[ωB97M-V//ωB97X-D3(BJ)] gas-phase dissociative ionization e⁻ + InMe(NHtBu) → InMe⁺ + NHtBu + 2 e⁻ (remark: not checked against measurements): minimum energy thermochemically required for the reaction at 0 K = 8.78 eV
[r2SCAN+rVV10] Ru(0001) at a terrace loading of 8.9 F/nm², etch step *RuO + *F → RuOF(g) (the Ru is an adatom, and takes F from the terrace), 1.01 nm² cell (remark: not checked against measurements; a structure isn't fully relaxed; the open-shell product is less sure): effective barrier including desorption, defined as the largest rise from any state to a later state = 4.57 eV
[r2SCAN molecular dynamics] clean Si(100)-p(2×2) with buckled dimers, one impact of a neutral 5 eV H atom, incident along the normal, aimed at a point 0.1 Å from the highest Si atom, on a line that passes 0.10 Å from Si at the top and 1.82 Å from Si 1.4 Å below the top, slab at 0 K, depths below the host's highest atom, negative above it (remark: one trajectory, not a mean): depth z of the projectile 0.3 fs into the simulation = -3.06 Å, depth z of the projectile 2.3 fs into the simulation = -2.43 Å, depth z of the projectile 4.1 fs into the simulation = -1.79 Å, depth z of the projectile 5.8 fs into the simulation = -1.16 Å, depth z of the projectile 6.9 fs into the simulation = -0.90 Å, depth z of the projectile 8.7 fs into the simulation = -1.29 Å
[LAK + Boltzmann transport with a constant mean free path] tetragonal sodium zinc antimonide (space group No. 129), r2SCAN structure (remark: not checked against measurements; its Fermi surface is small, so slight doping could change this greatly; it has a gap, or nearly one, in some functional, so may be no metal): orbital magnetoresistance with the field perpendicular to the current (three-axis average, field × mean free path = 100 T nm) = 7.6 %, orbital magnetoresistance with the field perpendicular to the current (three-axis average, field × mean free path = 1000 T nm) = 170 %, longitudinal orbital magnetoresistance Δρ/ρ at Bℓ = 100 T nm, averaged over three axes = 2.4 %, longitudinal orbital magnetoresistance Δρ/ρ at Bℓ = 1000 T nm, averaged over three axes = 13 %
[HSE06 on r2SCAN geometries] amorphous InGaZnO4, O atom (bonded to 2 In and 1 Ga; 2.77 Å from the defect) at an O vacancy (charge +2; the missing O was bonded to 2 In and 1 Ga; nearest metals In at 2.3 Å, In at 2.5 Å, Ga at 3.0 Å, In at 3.2 Å and Ga at 3.4 Å) (remark: such values missed their lab check; a learned potential made the glass): ¹⁷O quadrupolar coupling constant C_Q = 5.46 MHz
[r2SCAN] Ru at the coincidence interface of Cu(111) with C-terminated 3C-SiC(-1-1-1), one solute atom per 0.72 nm², matched at 13:9 surface cells, rotated by 13.9°, SiC strained by -1.4% and -1.4% (remark: this method missed its lab check; an idealized interface, with no sites tried inside the SiC): Rice-Wang strengthening energy per solute atom (positive = strengthening, negative = embrittling), solute remaining on the Cu surface = 0.29 eV, change in work of separation per area for cleavage that leaves the solute on copper = 0.06 J m-2
[ωB97M-V/C-PCM//B3LYP-D4] the aqueous cleavage of the Si-N bond of Si(OH)3-N(CH3)2 (a cluster model of SiCN) by F⁻, 3 further explicit waters, etchant at 1 mol/L, associative path (remark: this method missed its lab check; ωB97M-V's Si-N barriers are far below those from measured etch rates): Gibbs free energy barrier at 25 °C (largest rise from the reactants or any preceding minimum) = 51.8 kJ/mol, decadic logarithm of the Eyring–Polanyi rate per bond in s⁻¹ at 25 °C with etchant at 1 mol dm⁻³ = 3.7
[RPBE ΔSCF on r2SCAN+rVV10 geometries] Mo(110) slab with a p(2×1) array of O adatoms in threefold-coordinated hollows (½ monolayer), C atom (bonded to 2 C and S) of intact adsorbed PhSH, coverage 0.89 per nm² (remark: not checked against measurements): core-level C 1s binding-energy shift (relative to C bonded to 2 C and S in gaseous PhSH, after adding the adsorbate-free surface's work function) = -1.08 eV
[scalar-relativistic r2SCAN] free pair of neutral rhodium and antimony atoms, lowest electronic state found, positive if the Sb end is positive: dipole moment μ at an interatomic distance of 1.4 Å = 1.03 D, dipole moment μ at an interatomic distance of 1.5 Å = 0.80 D, dipole moment μ at an interatomic distance of 1.6 Å = 0.49 D, dipole moment μ at an interatomic distance of 1.8 Å = 0.20 D, dipole moment μ at an interatomic distance of 2 Å = 0.04 D, dipole moment μ at an interatomic distance of 2.2 Å = -0.16 D
[r2SCAN on r2SCAN+rVV10 geometries] hydroxylated (-111) surface of monoclinic HfO2 with 2.3 terminal and 2.3 bridging OH groups per nm², C atom (in C5H7O2; bonded to O and 2 C; one of 2 alike) of reacted acetylacetone (enol) (split into C5H7O2 (on Hf) and H (on O)), coverage 0.76 per nm² (remark: other products may be lower): atoms-in-molecules (AIM) charge on C in the ground state = 0.76 e, range (max − min) of C 1s shifts over like atoms in the initial-state approximation = 0.07 eV
[HSE06] a-Al2O3/a-InGaZnO4 interface with a nearby oxygen vacancy, 2.0 Å into the amorphous Al2O3 from interface 2, at a site bonded to 2 Al (remark: one site in one model; this method missed its lab check): A_iso(27Al) of the atom with the highest spin population, q = +1 = 509.5 MHz
[r2SCAN on HSE06 geometries] diamond (carbon), O–vacancy pair, charge -2, spin 1, about Cs symmetry, nucleus: C with 4 C at 1.54 to 1.55 Å, 2.43 Å from the atom with the most spin, mean of 2 alike (remark: in a test radical the isotropic part was over 25% off the all-electron value): A_iso(¹³C) = 17.4 MHz, ¹³C anisotropic hyperfine parameter b (A∥ = a + 2b) = 2.04 MHz
[B2GP-PLYP-D3(BJ)//ωB97X-D3(BJ)] gas-phase dissociative electron attachment e⁻ + SiMeI2 → SiI2⁻ + CH3 (remark: not checked against measurements): minimum energy thermochemically required for the reaction at 0 K = 0.37 eV
[ωB97M-V//ωB97X-D3(BJ)] gaseous SnMe3(SiCl3), name: trimethyl(trichlorosilyl)tin: excess-electron orbital weight outside the occupied free-atom shells (relaxed anion) = 7 %, rms radius of the anion orbital holding the extra electron after geometry relaxation = 2.5 Å
[PBEsol on HSE06 geometries] β-silicon nitride, substitutional Cr impurity at the Si site, charge -2, spin 2, about Cs symmetry, nucleus: Cr with 4 N at 1.94 to 2.00 Å, part of the defect and with the most spin: net spin within the atom's Voronoi cell = 3.300 electrons
[HSE06] missing N atom near the interface of a Si4O5N2 film on Si(001), 3.4 Å into the amorphous Si4O5N2 from interface 1, at a site bonded to 3 Si (remark: one site in one model; the defect moves or rebonds away from this site; includes a wider rearrangement of the stack; this method missed its lab check): ε(+1/0) − E_VBM, Si = 1.00 eV, energy from the +1/0 defect level up to the conduction band minimum of silicon = 0.12 eV, Fermi level above the amorphous Si4O5N2 VBM at which charge states +1 and 0 have equal formation energy = 3.39 eV, E_c − E(+1/0), amorphous Si4O5N2 = 2.61 eV
[r2SCAN] 2H-tungsten disulphide, complex of a substitutional N impurity at the S site and a H interstitial, 2H polytype, at the measured lattice, charge 0, atom: W with 1 N at 2.10 Å and 5 S at 2.40 to 2.41 Å, 2.1 Å from the defect: QTAIM atomic charge of W in the ground state = 1.49 e, change in W Bader charge relative to the perfect crystal = 0.11 e
[B2GP-PLYP-D3(BJ)//ωB97X-D3(BJ)] Ru(O)H + O⁻ channel of DEA to gaseous RuO2H (remark: not checked against measurements): minimum energy thermochemically required for the reaction at 0 K = 4.16 eV
[HSE06] cubic boron phosphide, substitutional S impurity at the P site, with the pure elements as reservoirs (remark: not checked against measurements): energy of defect formation with the Fermi level at the gap centre = 1.30 eV, defect charge state q (E_F at midgap) = 1 e, E_f(q = +1, E_F = E_VBM) = 0.32 eV
[PBE0-D3(BJ)//ωB97X-D3(BJ)] gas-phase dissociative electron attachment e⁻ + V(vinyl)Cl3 → V(vinyl)Cl2 + Cl⁻ (remark: not checked against measurements): minimum energy thermochemically required for the reaction at 0 K = -0.31 eV
[r2SCAN with spin–orbit coupling] AuCu3-type ScGa3, r2SCAN structure: ballistic conductance per unit area across the (001) plane = 0.814 ×10¹⁵ S/m², ballistic conductance per unit area across the (110) plane = 0.812 ×10¹⁵ S/m², ballistic conductance per unit area across the (111) plane = 0.793 ×10¹⁵ S/m²
[HSE06 on r2SCAN geometries] In-Ga-Zn oxide (amorphous, 1:1:2 metal atomic ratio), O atom (bonded to 2 In and 1 Zn; 2.77 Å from the defect) at interstitial H (charge +1; as a hydroxyl; nearest metals In at 2.5 Å, Zn at 2.5 Å, In at 2.7 Å, In at 2.7 Å and Zn at 2.7 Å) (remark: such values missed their lab check; a learned potential made the glass): ¹⁷O quadrupolar coupling constant C_Q = 6.32 MHz
[r2SCAN+rVV10] amorphous SiO2 with 4.1 OH per nm², reaction C5H13O2Si* + H2 → C5H14O2Si + H* at a full inhibitor layer of trimethoxy(propyl)silane (bound by Si(nPr)(OMe)3 + H* → SiC5H13O2* + CH4O; 2.8 per nm²), 1.45 nm² cell (remark: one patch of a glass that a learned potential made; the slab has a lower form): d_TS(Si–H) of the bond formed in the reaction = 1.66 Å, d_TS(H–O) of the bond formed in the reaction = 1.09 Å, transition-state distance of the cleaved H-H bond = 1.19 Å, Si–O separation at the saddle point for the bond that breaks = 1.91 Å, lower bound on the imaginary frequency of the transition state = 919 cm⁻¹, zero-point vibrational energy (ZPVE) correction to the transition-state energy vs separated reactants = 0.14 eV
[r2SCAN] cubic titanium mononitride (space group No. 225), in tension along [110], other stresses relaxed: true tensile stress at 1% strain = 4.73 GPa, true tensile stress at 2.5% strain = 11.3 GPa, true tensile stress at 5% strain = 20.9 GPa, true tensile stress at 7.5% strain = 29.2 GPa, true tensile stress at 10% strain = 36.1 GPa, true tensile stress at 12.5% strain = 41.8 GPa